- Nb2CS2 [P-3m1, trigonal]: GGA-PBE calculated electronic band gap 0.00 eV; vs experiment: Nb2CS2 (MXene): band gap 0 eV (a metal, no gap)
- OsV2O6 (osmium vanadium oxide) [P2_1, monoclinic]: r²SCAN magnetic moment per atom 0.00 Bohr magnetons per atom
- Na2PtO2 (sodium platinum oxide) [Immm, orthorhombic]: HSE calculated electronic band gap 3.33 eV
- CuCrO(AsO4) [Pnma]: r²SCAN density 4.96 g/cm^3, energy of cohesion 4.57 eV atom⁻¹
- Ba2MoReO6 (barium molybdenum rhenium oxide) [Fm-3m, cubic]: r2SCAN+U bulk modulus B0 172 GPa
- Sr2LuPaO6 (strontium lutetium protactinium oxide) [P2_1/c, monoclinic]: HSE calculated electronic band gap 5.36 eV
- BaCo2O4 (barium cobalt oxide) [Ima2, orthorhombic]: r2SCAN+U magnetic moment per atom 0.00 Bohr magnetons per atom
- chalcopyrite lithium gallium telluride: an optimally tuned hybrid with spin-orbit coupling calculated electronic band gap 2.74 eV; vs experiment: band gap 2.31 eV (chalcopyrite)
- KLi2BaTe4 (potassium lithium barium telluride) [I4mm, tetragonal]: r²SCAN heat of formation -1.24 eV atom⁻¹
- K2Ca3Cu2O4(CO3)2 [Cmce]: r²SCAN average volume per atom 12.2 Å³ per atom
- ZnSO4 (zinc sulphate) [I-4, tetragonal]: r²SCAN density 2.99 g/cm^3, energy relative to the most stable decomposition products 15 meV/atom, energy of cohesion 4.18 eV atom⁻¹; vs experiment: ZnSO4 (Pnma): cohesive energy 2389 kJ/mol (standard enthalpy of atomisation at 298 K); ZnSO4 (zinkosite, Pnma): density 3.883 g/cm³ (298 K)
- ClF2 (chlorine difluoride) [P-1, triclinic]: diffusion Monte Carlo on cohesion (with LDA's fixed nodes, against r2SCAN+rVV10) DMC correction to the cohesive energy -0.27 eV atom⁻¹
- Co5NbO8 (cobalt niobium oxide) [R-3m, rhombohedral]: r²SCAN magnetic moment per atom 0.14 Bohr magnetons per atom
- Lu3BiO6 (lutetium bismuth oxide) [R-3, rhombohedral]: HSE calculated smallest direct gap 3.80 eV
- Cs2AgLaCl6 (cesium silver lanthanum chloride) [Fm-3m, cubic]: HSE calculated smallest direct gap 5.47 eV
- ZrW2Si6 (zirconium tungsten silicide) [I4/mmm, tetragonal], non-spin-polarized: r²SCAN heat of formation -0.32 eV atom⁻¹
- CaMn2N2 (calcium manganese nitride) [Imm2, orthorhombic]: r²SCAN magnetic moment per atom 0.00 Bohr magnetons per atom
- RuPS [P21/c]: GGA-PBE shear elastic modulus 118.6 GPa, Young's modulus 290 GPa
- L12 CrNi3 [Pm-3m, cubic]: r²SCAN magnetic moment per atom 0.55 Bohr magnetons per atom
- PbThO3 [P4/nmm]: r²SCAN heat of formation -2.99 eV atom⁻¹
- NpPt2Ge2 (neptunium platinum germanide) [Cmce, orthorhombic]: r²SCAN heat of formation -0.85 eV atom⁻¹
- V-Ga compound VGa [Pmma, orthorhombic]: r²SCAN density 6.95 g/cm^3, energy relative to the most stable decomposition products 59 meV/atom, energy of cohesion 4.00 eV atom⁻¹, N(EF) 0.66 per eV per atom
- Gd-Mg-Ag compound GdMgAg2 [Fm-3m, cubic]: a learned potential, Reuss's bound at 300 K, on a structure that the potential relaxed and DFT didn't KR (300 K, MLIP) 66.2 GPa
- BaAgSeF [P4/nmm, tetragonal]: HSE heat of formation -2.21 eV atom⁻¹